DFT results

| crystal | symmetry | functional | formation energy referenced to the I-42m phases of Ge3Si5 and Ge3Sn5 [meV atom⁻¹] |
|---|---|---|---|
| Ge3Sn4Si | I-42m, tetragonal | r2SCAN | 30.20 |